Cd4SnSTe2Se2 (space group No. 12) / HSE06 hybrid DFT (remark: doubtful: it includes the strain energy of another functional's geometry) / formation energy -0.5 eV per atom
Ca2Ir4ZnSn3 (space group P-4m2) / optB88-vdW (remark: doubtful: it includes the strain energy of another functional's geometry) / formation energy -0.5 eV per atom